Compound & Space group & Functional & B$_{0}$ [GPa] \\
\hline
titanium tungsten ruthenium nitride TiW$_{2}$RuN$_{2}$ & Imm2, orthorhombic & DFT-PBEsol & 301 \\
AlIn$_{2}$NSb$_{2}$ & P3m1, trigonal & PET-MAD-S 1.6 (machine-learned potential) & 57 \\
Cd7S4Se3 & R3m & PET-OMat-S (machine-learned potential) & 49 \\
indium gallium phosphide In$_{3}$Ga$_{2}$P$_{5}$ & R3m, rhombohedral & PET-OMat-S (machine-learned potential) & 63 \\